Computed values

[DFT (r2SCAN)] Y3MgNi (P21/m): atomic volume = 27 Å^3/atom
[DFT (r2SCAN)] Ta5Nb2Co6 (#166): atomic volume = 14 Å^3/atom